Ba2SeF2 (No. 70) | r2SCAN+rVV10 | mean Bader effective charge QB of Ba: 1.58 e | mean Bader effective charge QB of Se: -1.44 e | mean Bader effective charge QB of F: -0.86 e
bismuth zinc scandium oxide BiZn2ScO6 (No. 146) | r2SCAN meta-GGA | mean Bader effective charge QB of Bi: 2.61 e | mean Bader effective charge QB of Zn: 1.35 e | mean Bader effective charge QB of Sc: 2.14 e | mean Bader effective charge QB of O: -1.24 e
intermetallic Sc4Pd2Cu (No. 166) | r2SCAN meta-GGA | mean Bader effective charge QB of Sc: 1.49 e | mean Bader effective charge QB of Pd: -2.37 e | mean Bader effective charge QB of Cu: -1.21 e
intermetallic YCo4In (No. 216) | r2SCAN meta-GGA | mean Bader effective charge QB of Y: 1.54 e | mean Bader effective charge QB of Co: -0.40 e | mean Bader effective charge QB of In: 0.04 e
intermetallic Mg4Au5Sn (No. 123) | r2SCAN meta-GGA | mean Bader effective charge QB of Mg: 1.63 e | mean Bader effective charge QB of Au: -1.40 e | mean Bader effective charge QB of Sn: 0.48 e
RbAmO2 (R-3m) | r2SCAN meta-GGA | mean Bader effective charge QB of Rb: 0.80 e | mean Bader effective charge QB of Am: 1.96 e | mean Bader effective charge QB of O: -1.38 e
NH4Sn(C2O4)F (No. 14) | r2SCAN+rVV10 | mean Bader effective charge QB of N: -1.19 e | mean Bader effective charge QB of H: 0.51 e | mean Bader effective charge QB of Sn: 1.52 e | mean Bader effective charge QB of C: 1.73 e | mean Bader effective charge QB of O: -1.26 e | mean Bader effective charge QB of F: -0.79 e
intermetallic Er2Au2Sn (No. 136) | r2SCAN meta-GGA | mean Bader effective charge QB of Er: 1.68 e | mean Bader effective charge QB of Au: -1.47 e | mean Bader effective charge QB of Sn: -0.43 e